First-principles data

When Ge3CSi16 (space group P1) is calculated with SevenNet-l3i5 (machine-learned potential), the vL (polycrystal) is 7.098 km s⁻¹, the shear sound speed (polycrystalline) is 3.912 km s⁻¹ and the Debye characteristic temperature from elastic data is 479.7 K.
When the point defect V_O^{0} (site 2 of 3) in thortveitite-type magnesium pyrophosphate (33-atom cell) is calculated with PW91, the calculated widest gap in the density of states around EF is 5.221 eV and the calculated HOMO-LUMO energy gap ΔEHL is 5.221 eV.
We ran DFT (LDA) on In substituting for Sn in HfSnS2Se2 (space group P3m1) (1 in 4) (remark: doubtful: it includes the strain energy of another functional's geometry) and found that its energy of substitution is 0.19 eV.
We ran DFT (LDA) on the point defect Ba_i^{0} in BaPbZr2O6 (space group Amm2) (30-atom cell, from the pure elements) (remark: doubtful: it includes the strain energy of another functional's geometry) and found that its E_form is 0.62 eV.
When InGa4AsP4 (space group I-4) is calculated with DFT-PBEsol, the effective mass of electrons is 0.08 m_e.
We ran DFT-PBE on the point defect Sc_Nb in Nb2WMo (space group P2/m) (12.5% Sc) and found that its unit-cell edge length a is 2.810 angstrom, its unit-cell parameter b is 4.553 angstrom, its cell parameter along the c axis is 5.378 angstrom, its doped-site bond distance d_avg, averaged over the 8 nearest neighbours is 2.838 angstrom and its per-atom volume change ΔV/V0 is 0.751 %.
When the point defect Fe_Sb^{0} in half-Heusler TaFeSb (24-atom cell, from the pure elements) is calculated with LAK (remark: doubtful: it includes the strain energy of another functional's geometry), the E_form is 2.40 eV.
When Y4AlGaN6 (space group R3) is calculated with DFT-PBEsol, the effective mass of electrons is 0.33 m_e.
We ran DFT-PBEsol on the point defect N_O (site 4 of 5) in In2GeSiO7 (space group Cm) (1 in 21) and found that its unit-cell edge length a is 6.601 angstrom, its unit-cell parameter b is 8.813 angstrom, its cell parameter along the c axis is 4.871 angstrom, its average distance from the dopant site to its nearest neighbor is 1.805 angstrom and its per-atom volume change ΔV/V0 is 0.973 %.
When magnesium metasilicate (space group Pnma) is calculated with HSE06@PBE, the calculated minimum direct band gap is 7.514 eV. When MgSiO3 (enstatite, Pbca) is measured, the band gap is 8.8 eV (300 K, normal-incidence specular reflectance).
When the point defect V_O^{0} in alpha-quartz germanium dioxide (space group P3221) (27-atom cell, Ge-rich) is calculated with SevenNet-l3i5+D3(BJ) (machine-learned potential), the E_form is 0.90 eV.
When a sheet of Cd4IBr5Cl2 is calculated with r2SCAN+D3(BJ) (remark: doubtful: it includes the strain energy of another functional's geometry), the mixing energy relative to isostructural Cd2I3Cl and Cd2Br3Cl sheets is 0.732 meV/atom.